Simulation summary

| Formula | Symmetry | Case | Method | Remark | Result |
|---|---|---|---|---|---|
| dissociation of adsorbed CH3NH2 into adsorbed CH3NH and H on Ni(111) | - | - | optB88-vdW//rev-vdW-DF2 | not checked against measurements | energy of reaction with all species adsorbed separately 0.09 eV |
| the gas-phase reaction PbMe4 → PbMe3 + Me | - | - | a collision-limit estimate on ωB97M-V//PBE0-D3(BJ) | not checked against measurements | common logarithm of an upper bound on the high-pressure-limit rate constant in s⁻¹ at 200 °C -7.8; common logarithm of an upper bound on the high-pressure-limit rate constant in s⁻¹ at 300 °C -3.1; common logarithm of an upper bound on the high-pressure-limit rate constant in s⁻¹ at 400 °C 0.1 |
| hafnium oxide | #14 | monoclinic baddeleyite phase, a < b < c, β = 100°, sheared on the (011) plane in the [100] direction, other stresses relaxed to zero | r²SCAN | - | lowest zone-center optical phonon frequency at 11.4% shear strain (negative if imaginary) 3.26 THz |
| conversion of surface-bound IrF6 and BH2 into surface-bound IrF5 and BH2F on Ir(211) | - | - | harmonic transition-state theory on RPBE//rev-vdW-DF2 | DFT didn't follow the whole path; further bonds break past the saddle | log10 of the forward rate constant in s⁻¹ at 200 °C, per site at unit coverages 7.6; log10 of the forward rate constant in s⁻¹ at 300 °C, per site at unit coverages 8.6; log10 of the forward rate constant in s⁻¹ at 400 °C, per site at unit coverages 9.2 |
| CF2Br → CFBr + F (gas phase) | - | - | B2GP-PLYP-D3(BJ)//ωB97X-D3(BJ) | not checked against measurements | bond strength (BDE, 0 K) 4.05 eV |
| amorphous organosilicate dielectric (SiCOH) averaging 0.33 methyl groups per silicon atom (simulated as Si30C10O55H30) | - | one CH4 molecule, guest in the most stable position of one cell, its centre 2.38 Å from the nearest atom of the empty glass, nearest guest–host pair H–H at 2.27 Å | r2SCAN on r2SCAN+rVV10 geometries | not checked against measurements; the glass is a bond-switching model | E(host + dissolved gas) − E(host) − E(free gas) -0.04 eV |
| (0001) LaF3 | - | reaction La* + F* + CH3OH(g) → La(OCH3)* + HF(g) at a top La atom (originally bonded to 9 F), surface unit cell of 1.33 nm² | rev-vdW-DF2//r2SCAN+rVV10 | not checked against measurements | reaction energy ΔE for taking up the ligand 0.50 eV |
| dissociation of adsorbed CH3NHCH2CH2N(CH3)CH3 into adsorbed CH3N(CH3)CH2CH2NCH3 and H on the Ni/Si-terminated NiSi(111) surface | - | - | harmonic transition-state theory on RPBE//rev-vdW-DF2 | - | log10 kf(200 °C) in s⁻¹ 9.1; log10 kf(300 °C) in s⁻¹ 9.9; log10 kf(400 °C) in s⁻¹ 10.4; log10 of the backward rate constant in site⁻¹ s⁻¹ at 300 °C and unit coverages 1.7; log10 of the reactive sticking probability at 300 °C -9.8 |
| RuO4 adsorbed on bare C54-TiSi2(001) | - | coverage 0.64 per nm², intact | r2SCAN+rVV10 | partly dissociated, with a bond stretched by over 18%; the thin slab distorts; the surface is metastable, as it has a lower form; at best metastable, as a reacted form is lower in r2SCAN+rVV10; a bond of the surface opens | ΔΦ 0.67 eV |
| the reaction Al(CH3)I* → Al(CH3)* + I* on Al-terminated Al3Ti(110) | - | - | harmonic transition-state theory on r2SCAN+rVV10//rev-vdW-DF2 | the same calculation in rev-vdW-DF2 missed its lab check on barriers | log10 kf(200 °C) in s⁻¹ 11.8; log10 kf(300 °C) in s⁻¹ 11.9; log10 kf(400 °C) in s⁻¹ 12.0; log10 of the backward rate constant in site⁻¹ s⁻¹ at 300 °C and unit coverages 12.1 |
| Si–N bond cleavage in Si(NHSiH3)2F-NHSiH3 (a silicon nitride cluster model) by HF2⁻ with NH4⁺ in aqueous solution | - | extra explicit H2O: 3, etchant: 1 mol/L, preassociated, mechanism: associative | ωB97M-V/SMD//B3LYP-D4 | this method missed its lab check | electronic energy of the exit-channel complex relative to the separated-reactant asymptote -111.9 kJ mol⁻¹ |
| N on O's site in amorphous Ga-Zn oxide (Ga:Zn = 2:1) | - | at an O site originally bonded to Ga at 1.84 Å, Ga at 1.86 Å, Ga at 1.89 Å, Fermi level at the conduction band minimum, against ½N2 and ½O2 | DD-PBE0 | a learned potential made the glass; not checked against measurements, and a related check on crystals missed; one site in one model | formation energy in charge state +1 6.59 eV; formation energy in charge state -1 2.96 eV |